First-principles data

formula, space group, system, theory, remark, result
SiC, F-43m, glide on (110) with slip vector 1/2[1-10], HSE06 on r2SCAN geometries, not checked against measurements, unstable stacking fault energy γ_usf with relaxation only normal to the slip plane 5467 mJ/m²
GaAs, F-43m, slip by 1/2[1-10] on (110), r²SCAN, not checked against measurements, "unstable SFE with both in-plane and out-of-plane relaxation 1333 mJ/m²; fraction of the full slip at which the generalized stacking fault energy peaks, also relaxed laterally 0.5"